According to transition-state theory on rev-vdW-DF2//r²SCAN+rVV10 (no better than guessing on published processes), the initial uptake of tricarbonyl(trimethylenemethane)ruthenium after the inhibitor acetic acid (100 Pa; a layer with a one-molecule gap in each cell wherever it stays) on disordered RuO2 layer on Ru(0001), with 3.8 OH per nm² (a model of ruthenium's native oxide) versus amorphous SiO2 with 4.1 OH per nm² (precursor at 10 Pa) (remark: this method missed its lab check on sticking probabilities; first steps on ideal surfaces, not a film's selectivity; one patch of a glass that a learned potential made; the limits are for a further step that takes 1 s or no time; the reference surface relaxed to a lower form; the slab has a lower form; this approach missed its lab check on selectivity; uptake on oxidised Ru is rough) has a lower-bound log₁₀ uptake-rate ratio, oxidised Ru/SiO₂, at 150 °C of -2.1 and an upper bound on log10(rox-Ru/r_SiO₂) at 150 °C of 3.4.